Within a mean-field microkinetic model on RPBE//rev-vdW-DF2 (worse than guessing on published processes), thermal ALD of Ru on Ru(10-11) from Ru(EtCp)2, then H2O (doses: 10 Pa for 2 s then 100 Pa for 10 s, with 5 s purges) (remark: this model missed its lab check; the model has no sink for the precursor's carbon, so any that stays limits growth; no growth of Ru; that may be false, as this functional puts deposition too far uphill) is found to have a net Ru growth per cycle at 100 °C of 0.00 atoms/nm², a net Ru growth per cycle at 200 °C of 0.00 atoms/nm², a net Ru growth per cycle at 300 °C of 0.00 atoms/nm² and a net Ru growth per cycle at 400 °C of 0.00 atoms/nm².